[GGA-PBEsol] H diffusion along the Σ3 (111)[1-10] symmetric tilt grain boundary in fcc Al (remark: the same calculation in r2SCAN missed its lab check): Q along [1-10] (formation + migration) = 0.20 eV, Q along [11-2] (formation + migration) = 0.20 eV, minimum activation energy over directions, referenced to bulk diffusion = 0.03 eV, Q_gb − Q_v + E_seg (minimum over directions, E_seg < 0 for segregation) = -0.02 eV
[rev-vdW-DF2] solid Cr(C16H22Si2) (C16H22Si2 has SMILES C[Si](C)(c1ccccc1)[Si](C)(C)c1ccccc1), molecular crystal, space group Pnma, 4 formula units per primitive cell (remark: this method missed its lab check on differences between like compounds; this functional's sublimation energies depend on the pseudopotentials): static energy of sublimation ΔE_sub, phonons and molecular vibrations excluded = 122.2 kJ/mol, enthalpy of sublimation at 298 K = 117.3 kJ/mol, static sublimation energy without molecular relaxation = 124.3 kJ/mol, single-molecule energy change on optimisation in vacuo from the solid-state geometry = -2.1 kJ/mol
[HSE06 on r2SCAN geometries] a-Ga-Zn-O (cation ratio Ga:Zn = 2:1), O atom (bonded to 2 Ga and 1 Zn; 3.70 Å from the defect) at an O vacancy (charge 0; the missing O was bonded to 3 Ga; nearest metals Ga at 1.4 Å, Ga at 2.2 Å, Ga at 2.8 Å, Zn at 3.3 Å and Ga at 3.3 Å) (remark: such values missed their lab check; a learned potential made the glass): ¹⁷O quadrupolar coupling constant C_Q = 5.93 MHz
[ωB97M-V/SMD//B3LYP-D4] the aqueous cleavage of the Si-O bond of Si(OH)2-O in the ring Si(OH)2O(SiH2O)3 (a cluster model of SiO2) by HF2⁻ with NH4⁺, 3 further explicit waters, etchant at 1 mol/L, its parts already together, associative path (remark: this method missed its lab check): gas-phase electronic energy term in the Gibbs free energy barrier ΔG‡ at 25 °C = -40.2 kJ/mol, solvation contribution to the Gibbs free energy of activation (implicit solvent, 25 °C) = 5.1 kJ/mol, zero-point vibrational energy (ZPVE) contribution to the Gibbs energy of activation at 25 °C = 15.7 kJ/mol, thermal enthalpy component of the free energy barrier at 25 °C = -3.9 kJ/mol, activation entropy term −TΔS‡ at 25 °C = 66.6 kJ/mol
[RPBE on rescaled r2SCAN geometries] niobium monoarsenide (I41md), substrate-free layer, 1.81 nm thick, parallel to the (112) plane, 16 atomic layers, unlike faces with the top one Nb-terminated (remark: not checked against measurements): energy per atom relative to the bulk crystal at 0 K = 0.195 eV per atom, excess energy normalized by the nominal surface area at 0 K = 1.57 J/m^2
[HSE06 (partly with r2SCAN force constants) + T-matrix and Boltzmann transport] beta-Ga2O3 (C2/m), interstitial As, charge +5, no free-carrier scattering, 1e20 defects/cm³ (remark: the same calculation in r2SCAN missed its lab check on dopants that give free carriers; the defect's scattering is probably a little low): mean defect-induced phonon scattering rate at 1.5 THz = 53 ns⁻¹, mean defect-induced phonon scattering rate at 2 THz = 230 ns⁻¹, mean defect-induced phonon scattering rate at 3 THz = 260 ns⁻¹, mean defect-induced phonon scattering rate at 4 THz = 270 ns⁻¹, mean defect-induced phonon scattering rate at 6 THz = 300 ns⁻¹
[r²SCAN] amorphous multicomponent oxide with In, Ga and Zn cations in a mole ratio of 1:2:1, Ga atom (bonded to 4 O at 1.80 to 1.89 Å) (the higher in coupling of 2 such), defect-free, quenched sample 5 (remark: such values missed their lab check; a learned potential made the glass): NQCC C_Q for Ga-71 = 17.6 MHz, electric-field-gradient (EFG) asymmetry η = 0.60
[PBE0-D4//rev-vdW-DF2] solid Ir(thd)3, molecular crystal, space group C2/c, 4 formula units per primitive cell, hypothetical packing copied from the Sc analogue, an ordered model of a disordered crystal (remark: the same calculation in rev-vdW-DF2 missed its lab check on differences between like compounds): static energy of sublimation ΔE_sub, phonons and molecular vibrations excluded = 117.9 kJ/mol, ΔH_sub(298 K) estimated as ΔE_static − 2RT = 113.0 kJ/mol, D4 London dispersion contribution to the sublimation energy (no vibrations) = 166.2 kJ/mol
[harmonic transition-state theory on optB88-vdW//rev-vdW-DF2] the reaction Ir(cod)(Cp)* → Ir(Cp)* + cod* on Ir(211) precovered with 1.6 (Cp) per nm², 1.82 nm² cell, cod: 1,5-cyclooctadiene (remark: the same calculation in rev-vdW-DF2 missed its lab check on clean surfaces' barriers; an adsorbate's ring lies on the surface, and has nearly left its metal; the barrier may be far too high, as the path may not begin at the reactant's lowest pose; the path may rise further; only an estimate, as no saddle converged; may be too fast, as any rise to the separated fragments isn't counted): log₁₀ of the forward rate constant k_f (s⁻¹) at 200 °C = -13.9, log₁₀ of the forward rate constant k_f (s⁻¹) at 300 °C = -8.9, log₁₀ of the forward rate constant k_f (s⁻¹) at 400 °C = -5.4
[RPBE on r2SCAN geometries] gallium(III) antimonide (F-43m), Sb primary knock-on atom (PKA), bonded to 4 Ga, 144-atom cell at 0 K, kicked about 3° off [111], 68° from pointing at a bonded neighbour, on a line that passes 2.3 Å from the Ga atom 4.5 Å ahead, one trajectory after a recoil of 11.9 eV (remark: not checked against measurements): maximum potential energy along the trajectory relative to the perfect crystal = 8.58 eV
[r2SCAN+rVV10//rev-vdW-DF2] reaction HfCp2Cl2(g) + SiCl4(g) + 8 H2(g) → HfSi(s) + 5 C2H4(g) + 6 HCl(g) (remark: this method missed its lab check, putting depositions too far uphill): ΔE_el for the reaction = 6.65 eV, Gibbs reaction energy at 200 °C, all gases at 1 bar each = 5.56 eV, Gibbs reaction energy at 300 °C, all gases at 1 bar each = 5.20 eV, Gibbs reaction energy at 400 °C, all gases at 1 bar each = 4.87 eV
[LAK on r2SCAN+rVV10 geometries] Br-substituted 2H-MoSe2 (P63/mmc, 1% of Se replaced, N_Br = 3.2×10²⁰ cm⁻³), bulk layered crystal, periodic array of neutral dopants, at the undoped r2SCAN+rVV10 lattice, no spin-orbit coupling (remark: not checked against measurements; its carriers are neither clearly free nor bound; the conduction band edge is ill-defined): doping-induced shift of the lowest majority-spin CBM sublevel = -0.114 eV, spectral weight of the lowest CBM-derived majority-spin level = 43 %, doping-induced shift of the second-lowest majority-spin CBM sublevel = 0.004 eV, second-lowest split CB-edge level spectral weight, majority spin = 43 %
[HSE06 ΔSCF on r2SCAN geometries] amorphous multicomponent oxide with In, Ga and Zn cations in a mole ratio of 2:1:2, In atom (with a share of the trapped electrons; neighbours O at 2.16, 2.27, 2.27 and 2.36 Å; nearest metal In at 3.04 Å; 1.6 Å from the defect) at an O vacancy with one H 2.3 Å away (charge -1; as H on metal; the missing O was bonded to 2 In and 1 Zn; the metals nearest to the vacant site are In at 1.6 Å, In at 1.8 Å, Zn at 2.3 Å, Zn at 2.8 Å and Zn at 3.3 Å) (remark: not checked against measurements; a learned potential made the glass; metals trap two of the electrons, and in HSE06 such forms are almost never as stable as charge +1; without the cell's charged background, about 0.2 eV higher per unit of positive charge): In 3d binding energy relative to the average for indium in the defect-free film = -0.08 eV
[detailed balance with unit sticking on optB88-vdW//rev-vdW-DF2] CH3CH(CH3)CH3 on the Al-terminated (10-11) surface of Ni2Al3 (remark: the same calculation in rev-vdW-DF2 missed its lab check on binding energies): log10 of the desorption rate constant in s⁻¹ at 200 °C = 10.5, log10 of the desorption rate constant in s⁻¹ at 300 °C = 11.2, log10 of the desorption rate constant in s⁻¹ at 400 °C = 11.7
[rev-vdW-DF2//r2SCAN+rVV10] bare Cu(110), reaction Ti(NMe2)4 → Ti(NMe2)3* + NMe2* (dissociative adsorption), 1.08 nm² cell (remark: not checked against measurements): E_ads before reaction (negative = bound) = -1.57 eV, E_rxn (product vs. separated reactants) = -1.43 eV, E(product, best site found) − E(separated reactants) = -1.93 eV
[PBEsol on HSE06 geometries] monoclinic zirconium(IV) oxide, vacancy–Ge defect pair (VO–GeZr), charge -1, spin 1/2, on the O site with 3 Zr at a mean 2.09 Å, about C1 symmetry, nucleus: Zr with 6 O at 2.04 to 2.28 Å, 2.89 Å from the atom with the most spin: spin density integrated over the atom's Voronoi cell = 0.165 electrons
[r2SCAN+rVV10] a 2-atom In cluster on θ-TaN(0001), with a full layer of NH in the places of the next N, unreacted with the surface (remark: this method missed its lab check; the program warned about an electronic state; the slab's magnetism may be an artefact; an idealized termination): ΔE(upright or heaped − flat-lying) = 0.87 eV
[HSE06 ΔSCF on r2SCAN+rVV10 geometries] bare (0001) β-Si3N4, surface N atom (bonded to H and 2 Si; 0.3 Å below the adsorbate-free surface's top heavy atom) beside reacted SiH(NMe2)3 (split into C6H18N3Si (on N and Si) and H (on N)), coverage 0.67 per nm² (remark: its lab check passed, but had no case like this; the surface is metastable, as it has a lower form; other products may be lower): E_B(N 1s) (adsorbate-free surface E_vac = 0, calibrated to one experimental line) = 403.60 eV, XPS chemical shift of N 1s from the substrate component = 0.95 eV
[HSE] MgZnO2 (Pmc21), Mo-for-Mg substitution (MoMg), an ordered alloy, with the pure elements as reservoirs (remark: a hybrid suits this metal reservoir poorly; not checked against measurements): defect formation enthalpy with the Fermi energy at midgap = 2.44 eV, stable charge state q at midgap E_F = 2 e, charge-state +4 formation energy (E_F at the VB maximum) = -3.25 eV, charge-state +3 formation energy (E_F at the VB maximum) = -2.66 eV, charge-state +2 formation energy (E_F at the VB maximum) = -1.42 eV, charge-state +1 formation energy (E_F at the VB maximum) = 2.22 eV
[r²SCAN] CoAl (Pm-3m), cleavage on the (211) plane, cut between atomic planes 1.15 Å apart, with Co and Al outermost on both sides (remark: alternating moments, which are left out, would lower it): rigid decohesion energy at an opening of 0.15 Å = 0.168 J/m^2, rigid decohesion energy at an opening of 0.3 Å = 0.573 J/m^2, rigid decohesion energy at an opening of 0.45 Å = 1.108 J/m^2, rigid decohesion energy at an opening of 0.6 Å = 1.693 J/m^2, rigid decohesion energy at an opening of 0.8 Å = 2.470 J/m^2, rigid decohesion energy at an opening of 1.05 Å = 3.343 J/m^2
[r²SCAN] SiC (P63mc), N on Si's site at the Si core of the basal 30° Shockley partial, 4H polytype, Burgers vector 1/3⟨1-100⟩, line along ⟨11-20⟩, glide plane (0001), core structure: glide set, with its core atoms paired along the line, one defect per 12.3 Å of line: shortest interatomic distance to N at the core in charge state 0 = 1.53 Å, Loewdin partial charge of the nitrogen atom at the dislocation core, for overall defect charge 0 = -0.39 e, Hirshfeld magnetic moment of N at the dislocation core in charge state 0 = 0.14 μ_B, distance r from the core center, most stable site, charge state 0 = 0.7 Å, excess Voronoi volume, in the undecorated dislocation core, of the lowest-energy site for defect charge 0 = 11.6 %
[r²SCAN] luzonite-type Ga3AlAs4, Ru-for-Ga substitution (RuGa), an ordered alloy (remark: this charge state isn't settled): shortest Ru–As separation, defect charge -1 = 2.41 Å, Ru dopant offset from the lattice site at q = -1 = 0.01 Å
[HSE06-D3(BJ)//r2SCAN+rVV10] a-SiO2 surface, F surface density 4.1 nm⁻², ligand transfer F* + Ga(NMe2)3 → NMe2* + GaF(NMe2)2, which hands NMe2 to a top Si atom (originally bonded to 3 O and 1 F), 1.45 nm² cell (remark: not checked against measurements; one patch of a glass that a learned potential made; other bonds change too; the surface is metastable, as it has a lower form): energy change of reaction, separated reactants to products after desorption = -0.04 eV, reaction energy from the separated reactants to the adsorbed products, before desorption = -0.97 eV, product desorption energy = 0.92 eV
[rev-vdW-DF2] Zr(CH3C(CH2)CH3)Br3 adsorbed on Al-terminated D023-ZrAl3(110): Bader charge on the adsorbate (net) = -2.03 e, adsorbate-induced work function change, one adsorbate per 1.47 nm² = 0.04 eV, highest harmonic wavenumber of the adsorbate = 2996 cm^-1